Calculated properties

| crystal | case | functional | remark | result |
|---|---|---|---|---|
| adsorbed CH₃C on Si-terminated IrSi(011), with lattice axes ordered b < a < c | in-plane cell area 1.57 nm² | rev-vdW-DF2 | not checked against measurements; the surface itself rearranges; lies above a mixture of thinner and denser layers in rev-vdW-DF2 | mean formation energy per adsorbate (8.3 per nm², against CH4(g) and H2(g)) 2.46 eV |
| gas-phase dissociative ionization e⁻ + Ta(OEt)2 → Ta(OEt) + OEt⁺ (rearranged) + 2 e⁻ | - | PBE0-D3(BJ)//ωB97X-D3(BJ) | not checked against measurements; a ground state's spin is unsure | thermochemical threshold energy at 0 K 11.62 eV |
| GaN(0001), with OH on three in four of the top Ga atoms and H2O on the rest, after adsorbing 1.0 HF per nm² | 1.05 nm² cell | r2SCAN+rVV10 | the polar slab has an unscreened field; the starting surface has a lower form | number of broken back bonds in the cell 0.0 |
| (2×1) Si(100) with one hydrogen atom chemisorbed on each atom of the surface dimers | etch step (*Si)2(*SiH)SiF + HF(g) → (*Si)2SiF2 + *SiH2 (HF breaking the Si-Si dimer bond; biaxially strained by +2%), simulation cell of 1.23 nm² | r2SCAN+rVV10 | not checked against measurements | adsorption energy before reaction (negative if bound) -0.40 eV; reaction energy (from the separated reactants to the product) -1.65 eV |
| SiFCH₃ on the mixed nickel/silicon-terminated NiSi (111) surface | - | r2SCAN+rVV10//rev-vdW-DF2 | the same calculation in rev-vdW-DF2 missed its lab check | formation energy (against CH4(g), SiH4(g), HF(g) and H2(g)) -1.94 eV |
| a-InGaZnO₄ with OH coverage of 6.9 nm⁻² | Cl atom (in ClMoO2; bonded to Mo) of reacted MoO2Cl2 (split into ClMoO2 (on O) and Cl (on Ga)), adsorbed at an areal density of 0.86/nm² | PBEsol ΔSCF on r2SCAN+rVV10 geometries | not checked against measurements; one small patch, and a learned potential made the glass; the surface is metastable, as it has a lower form; other products may be lower | core-level Cl 2p3/2 binding-energy shift (relative to Cl bonded to Mo in gaseous MoO2Cl2) -2.14 eV |
| 10-cation-layer free-standing (110) slab of NaCl-type MgO (Fm-3m) | double-sided adsorption, 1 NH₃ per side per (2×2) cell of 50 Å² | one-shot HSE06 on r2SCAN+rVV10 orbitals and geometries | not checked against measurements; sensitive to the arrangement of H; the k-mesh can miss a band edge | electron affinity (from the bulk band edge, mean of both faces) -0.06 eV |
| 4-layer stack of BN in Ab Ca Ac Ca stacking | stacking sequence read from the bottom up, capital letters denote anions | optB86b-vdW | not checked against measurements | lattice constant (fixed at the lone layer's) 2.510 Å; interlayer binding energy (per interface) 25.24 meV/Å²; electrostatic potential step (vacuum above minus below) -143.3 mV; out-of-plane 2D polarization (positive upward) -1.269 pC/m |
| amorphous SiO₂ with 4.1×10¹⁴ OH/cm² | reaction O-H* + Ru(EtCp)2 → O-Ru(EtCp)* + EtCpH (Ru(EtCp)2 = bis(ethylcyclopentadienyl)ruthenium) at a full inhibitor layer of 2,2,6,6-tetramethyl-3,5-heptanedione (enol) (bound by Hthd + OH* → C11H19O2* + H2O; 1.4 per nm²), A = 1.45 nm² per cell | optB88-vdW//r2SCAN+rVV10 | not checked against measurements; one patch of a glass that a learned potential made; the reference layer relaxed to a lower form; the slab has a lower form | transition-state energy (relative to the separated reactants) 1.87 eV; activation barrier (from the adsorbed state) 3.06 eV; reaction energy (from the separated reactants to the adsorbed products) 1.20 eV; reaction energy (from the separated reactants to the separated products) 2.66 eV |
| gas-phase dissociative electron attachment e⁻ + GeMe3(OtBu) → GeMe3 + OtBu⁻ | - | r2SCAN-D4//ωB97X-D3(BJ) | not checked against measurements | thermochemical threshold energy at 0 K 2.06 eV |
| Si–H bond oxidation by peracetic acid (PAA) in water for the SiH₂(GeH₃)-H cluster model of SiGe | with 3 extra water molecules treated explicitly, 1 mol L⁻¹ etchant, oxidation via a multistep mechanism | ωB97M-V/SMD//B3LYP-D4 | this method missed its lab check | gas-phase electronic part of the Gibbs energy barrier at 25 °C 106.8 kJ/mol; continuum solvation part of the Gibbs energy barrier at 25 °C -13.6 kJ/mol; zero-point part of the Gibbs energy barrier at 25 °C -2.2 kJ/mol; thermal enthalpy part of the Gibbs energy barrier at 25 °C 0.5 kJ/mol; entropic (-TΔS) part of the Gibbs energy barrier at 25 °C 46.4 kJ/mol |
| addition WOF₄(g) + SiH₄(g) → W(SiH₃)(OH)F₄(g) | - | PBE0-D3(BJ)//ωB97X-D3(BJ) | not checked against measurements | reaction enthalpy at 298 K 102.9 kJ/mol |
| amorphous SiOCN with 11% H (modelled as Si40O40N18C10H14) | one HF molecule | transition-state theory on rev-vdW-DF2 on r2SCAN+rVV10 geometries | not checked against measurements; the glass is a bond-switching model; for the intact gas, which may also react with the glass; uncertain by an order of magnitude or more; a real film may be far more permeable; in some cells one of the path's saddles is unconfirmed, so the barrier may be too low, or the gas only turns or shifts at the saddle | log10 of the permeability in mol/(m s Pa) (dilute gas, 200 °C, median over 5 cells) -13.0; log10 of the permeability in mol/(m s Pa) (dilute gas, 400 °C, median over 5 cells) -13.1 |
| clean a-HfO₂ | etch step *HfBr2 + HBr(g) → *HfBr2-Br + H (on 1 O) (HBr splitting its H-Br bond; once the site has reacted with 2 HBr), surface area of 1.19 nm² per cell | rev-vdW-DF2//r2SCAN+rVV10 | not checked against measurements; one patch of a glass that a learned potential made; other bonds change too; the product isn't quite the equation's | reaction energy (from the separated reactants to the product) -1.52 eV |
| gas-phase ligand-exchange reaction TiF₄ + Si₂H₆ → TiHF₃ + SiH₃SiH₂F | - | r2SCAN-D4//ωB97X-D3(BJ) | not checked against measurements | reaction enthalpy at 298 K 94.6 kJ/mol |
| reaction Rh(C2H4)2(acac)(g) → Rh(s) + 7/2 C2H4(g) + 2 CO(g) + 1/2 H2(g) | acac: acetylacetonate | RPBE//rev-vdW-DF2 | this method missed its lab check, putting depositions too far uphill | electronic reaction energy 2.65 eV; reaction free energy with each gas at 1 bar (200 °C) -1.50 eV; reaction free energy with each gas at 1 bar (300 °C) -2.27 eV; reaction free energy with each gas at 1 bar (400 °C) -3.03 eV |